DFT results

Q: What does DFT (PBEsol) give for Au2ZnGa3 [P-4m2] (remark: doubtful)?
A: The ΔE relative to the Pn-3m configuration is -0.268 meV atom⁻¹.